Calculated properties

Crystal; Symmetry; Method; Bulk modulus [GPa]
Y₂Sc₂InN₅; C2/m; MACE-MPA-0 (machine-learned potential); 175